Computed values

Within r²SCAN on r²SCAN+rVV10 geometries, intact adsorbed AlMeCl2 on bare α-Al2O3(0001) (coverage 0.73 per nm²) is found to have a change in the vacuum energy level from the adsorbate-free to the adsorbate-covered surface of 0.11 eV.